[LC-ωPBE-D3(BJ)/SMD//B3LYP-D4] the aqueous cleavage of the Zr-N bond of ZrF3-NHZr(OH)3 (a cluster model of the oxidised surface of a nitride of Zr) by acid hydrolysis with H3O⁺, 3 further explicit waters, etchant at 1 mol/L, hydrolysis (remark: this method missed its lab check; the metal has fewer neighbors than in many solids, so may react far more easily than its film; the metal may hold too few waters; ωB97M-V's barriers on metals are below measured ones; forms with a further bridge, which can be much lower, were left out): Gibbs energy barrier at 25 °C (largest rise from the reactants or any minimum reached first) = 67.8 kJ/mol, log10 of the Eyring rate per bond in s⁻¹ (25 °C, 1 mol/L of etchant) = 0.9